{"formula": "tetragonal Sc2GeS", "sg": "I41/amd", "xc": "r²SCAN", "theoretical density [g/cm³]": 4.16, "decomposition energy ΔEd (compound minus competing phases) [meV atom⁻¹]": 3, "cohesive energy [eV atom⁻¹]": 5.26, "density of states at the Fermi energy [per eV per atom]": 0.15}
{"formula": "YPd2Au4", "sg": "I4/mmm", "xc": "r²SCAN", "theoretical density [g/cm³]": 14.04, "decomposition energy ΔEd (compound minus competing phases) [meV atom⁻¹]": 38, "cohesive energy [eV atom⁻¹]": 4.22, "density of states at the Fermi energy [per eV per atom]": 0.44}
{"formula": "Ruddlesden-Popper Sr2FeO4", "xc": "r²SCAN", "theoretical density [g/cm³]": 5.38, "decomposition energy ΔEd (compound minus competing phases) [meV atom⁻¹]": -22, "cohesive energy [eV atom⁻¹]": 5.32, "density of states at the Fermi energy [per eV per atom]": 0.11}
{"formula": "tetragonal Be2PbGeAs4", "sg": "I-4", "xc": "r²SCAN", "theoretical density [g/cm³]": 5.76, "decomposition energy ΔEd (compound minus competing phases) [meV atom⁻¹]": 55, "cohesive energy [eV atom⁻¹]": 3.38}
{"formula": "tetragonal CoPt2", "sg": "I41/amd", "xc": "r²SCAN", "theoretical density [g/cm³]": 17.53, "decomposition energy ΔEd (compound minus competing phases) [meV atom⁻¹]": 26, "cohesive energy [eV atom⁻¹]": 5.49, "density of states at the Fermi energy [per eV per atom]": 0.80}
{"formula": "tetragonal strontium disulfide (SrS2)", "sg": "I4/mcm", "xc": "r2SCAN+rVV10", "theoretical density [g/cm³]": 3.55, "decomposition energy ΔEd (compound minus competing phases) [meV atom⁻¹]": 3, "cohesive energy [eV atom⁻¹]": 4.34}
{"formula": "Cr2AlB2", "sg": "Cmmm", "xc": "r²SCAN", "theoretical density [g/cm³]": 5.40, "decomposition energy ΔEd (compound minus competing phases) [meV atom⁻¹]": -12, "cohesive energy [eV atom⁻¹]": 4.98, "density of states at the Fermi energy [per eV per atom]": 0.56}
{"formula": "V12Ge3Sb", "sg": "Pmmm", "xc": "r²SCAN", "theoretical density [g/cm³]": 7.22, "decomposition energy ΔEd (compound minus competing phases) [meV atom⁻¹]": 10, "cohesive energy [eV atom⁻¹]": 4.74, "density of states at the Fermi energy [per eV per atom]": 1.20}
{"formula": "Ba4Hf3O10", "sg": "I4/mmm", "xc": "r²SCAN", "theoretical density [g/cm³]": 7.86, "decomposition energy ΔEd (compound minus competing phases) [meV atom⁻¹]": 0, "cohesive energy [eV atom⁻¹]": 6.83}
{"formula": "orthorhombic Sc2Au", "sg": "Pnma", "xc": "r²SCAN", "theoretical density [g/cm³]": 7.47, "decomposition energy ΔEd (compound minus competing phases) [meV atom⁻¹]": -91, "cohesive energy [eV atom⁻¹]": 4.54, "density of states at the Fermi energy [per eV per atom]": 0.57}
{"formula": "Nb4AlC2", "sg": "P63/mmc", "xc": "r²SCAN", "theoretical density [g/cm³]": 6.98, "decomposition energy ΔEd (compound minus competing phases) [meV atom⁻¹]": -5, "cohesive energy [eV atom⁻¹]": 6.97, "density of states at the Fermi energy [per eV per atom]": 0.25}
{"formula": "monoclinic SiPN3", "sg": "P21", "xc": "r²SCAN", "theoretical density [g/cm³]": 3.00, "decomposition energy ΔEd (compound minus competing phases) [meV atom⁻¹]": 10, "cohesive energy [eV atom⁻¹]": 5.30}
{"formula": "tetragonal ScTaPt6", "sg": "P4/mmm", "xc": "r²SCAN", "theoretical density [g/cm³]": 18.46, "decomposition energy ΔEd (compound minus competing phases) [meV atom⁻¹]": 6, "cohesive energy [eV atom⁻¹]": 6.69, "density of states at the Fermi energy [per eV per atom]": 0.10}
{"formula": "tetragonal ZrTa4N", "sg": "I4/mmm", "xc": "r²SCAN", "theoretical density [g/cm³]": 13.95, "decomposition energy ΔEd (compound minus competing phases) [meV atom⁻¹]": 15, "cohesive energy [eV atom⁻¹]": 7.69, "density of states at the Fermi energy [per eV per atom]": 0.76}
{"formula": "tetragonal CuGa5S8", "sg": "P-42m", "xc": "r²SCAN", "theoretical density [g/cm³]": 3.85, "decomposition energy ΔEd (compound minus competing phases) [meV atom⁻¹]": 6, "cohesive energy [eV atom⁻¹]": 3.76}
{"formula": "CdI2-type germanium diiodide", "sg": "P-3m1", "lab value": "cohesive energy = 2.31 eV per atom (heats of formation)", "xc": "r2SCAN+rVV10", "theoretical density [g/cm³]": 5.09, "decomposition energy ΔEd (compound minus competing phases) [meV atom⁻¹]": -42, "cohesive energy [eV atom⁻¹]": 2.63}
{"formula": "monoclinic SrPd3Bi2", "sg": "C2/m", "xc": "r2SCAN+rVV10", "theoretical density [g/cm³]": 10.22, "decomposition energy ΔEd (compound minus competing phases) [meV atom⁻¹]": 4, "cohesive energy [eV atom⁻¹]": 3.95, "density of states at the Fermi energy [per eV per atom]": 0.44}
{"formula": "Sr8PdN4", "sg": "R-3m", "xc": "r2SCAN+rVV10", "theoretical density [g/cm³]": 4.00, "decomposition energy ΔEd (compound minus competing phases) [meV atom⁻¹]": 28, "cohesive energy [eV atom⁻¹]": 3.70, "density of states at the Fermi energy [per eV per atom]": 0.25}
{"formula": "Li3MgNi4O8", "sg": "R-3m", "xc": "r²SCAN", "theoretical density [g/cm³]": 4.95, "decomposition energy ΔEd (compound minus competing phases) [meV atom⁻¹]": 27, "cohesive energy [eV atom⁻¹]": 4.65, "density of states at the Fermi energy [per eV per atom]": 0.13}
{"formula": "orthorhombic MgCd2Se3", "sg": "Imm2", "xc": "r2SCAN+rVV10", "theoretical density [g/cm³]": 4.88, "decomposition energy ΔEd (compound minus competing phases) [meV atom⁻¹]": 9, "cohesive energy [eV atom⁻¹]": 3.06}
{"formula": "CaY3In4", "sg": "R-3m", "xc": "r2SCAN+rVV10", "theoretical density [g/cm³]": 6.02, "decomposition energy ΔEd (compound minus competing phases) [meV atom⁻¹]": 13, "cohesive energy [eV atom⁻¹]": 3.83, "density of states at the Fermi energy [per eV per atom]": 0.49}
{"formula": "SrGa2As2", "sg": "P21/c", "lab value": "SrGa2As2 (monoclinic, P2/m): density = 5.175 g/cm³ (200 K, X-ray density)", "xc": "r2SCAN+rVV10", "theoretical density [g/cm³]": 5.24, "decomposition energy ΔEd (compound minus competing phases) [meV atom⁻¹]": 33, "cohesive energy [eV atom⁻¹]": 3.58}
{"formula": "orthorhombic ScCoSn", "sg": "Pnma", "xc": "r²SCAN", "theoretical density [g/cm³]": 6.65, "decomposition energy ΔEd (compound minus competing phases) [meV atom⁻¹]": 22, "cohesive energy [eV atom⁻¹]": 4.46, "density of states at the Fermi energy [per eV per atom]": 0.32}
{"formula": "orthorhombic Mg2InSbN4", "sg": "Pmn21", "xc": "r2SCAN+rVV10", "theoretical density [g/cm³]": 5.12, "decomposition energy ΔEd (compound minus competing phases) [meV atom⁻¹]": -1, "cohesive energy [eV atom⁻¹]": 4.03}
{"formula": "rhombohedral CaZrAs2", "sg": "R-3m", "xc": "r²SCAN", "theoretical density [g/cm³]": 5.05, "decomposition energy ΔEd (compound minus competing phases) [meV atom⁻¹]": -97, "cohesive energy [eV atom⁻¹]": 4.79, "density of states at the Fermi energy [per eV per atom]": 0.12}
{"formula": "monoclinic Cu2ZnSiTe2Se2", "sg": "C2", "xc": "r²SCAN", "theoretical density [g/cm³]": 5.54, "decomposition energy ΔEd (compound minus competing phases) [meV atom⁻¹]": 37, "cohesive energy [eV atom⁻¹]": 3.28}
{"formula": "hexagonal ScNbN2", "sg": "P63/mmc", "xc": "r²SCAN", "theoretical density [g/cm³]": 6.38, "decomposition energy ΔEd (compound minus competing phases) [meV atom⁻¹]": -107, "cohesive energy [eV atom⁻¹]": 6.87}
{"formula": "monoclinic Sr3Ge2Sb4", "sg": "P21/c", "xc": "r2SCAN+rVV10", "theoretical density [g/cm³]": 5.04, "decomposition energy ΔEd (compound minus competing phases) [meV atom⁻¹]": 29, "cohesive energy [eV atom⁻¹]": 3.56}
{"formula": "orthorhombic AuSi", "sg": "Cmcm", "xc": "r2SCAN+rVV10", "theoretical density [g/cm³]": 9.04, "decomposition energy ΔEd (compound minus competing phases) [meV atom⁻¹]": 41, "cohesive energy [eV atom⁻¹]": 4.27, "density of states at the Fermi energy [per eV per atom]": 0.046}
{"formula": "stannite-type Cu2HgSnTe4", "lab value": "density = 6.66 g/cm³ (tetragonal, directly measured density)", "xc": "r²SCAN", "theoretical density [g/cm³]": 6.57, "decomposition energy ΔEd (compound minus competing phases) [meV atom⁻¹]": 1, "cohesive energy [eV atom⁻¹]": 2.76, "density of states at the Fermi energy [per eV per atom]": 0.03}
{"formula": "cubic CaCu3Mn2Ru2O12", "sg": "Pn-3", "xc": "r²SCAN", "theoretical density [g/cm³]": 6.22, "decomposition energy ΔEd (compound minus competing phases) [meV atom⁻¹]": 14, "cohesive energy [eV atom⁻¹]": 4.89, "density of states at the Fermi energy [per eV per atom]": 0.22}
{"formula": "cubic La3ScO", "sg": "Pm-3m", "xc": "r2SCAN+rVV10", "theoretical density [g/cm³]": 5.97, "decomposition energy ΔEd (compound minus competing phases) [meV atom⁻¹]": 55, "cohesive energy [eV atom⁻¹]": 5.20, "density of states at the Fermi energy [per eV per atom]": 0.81}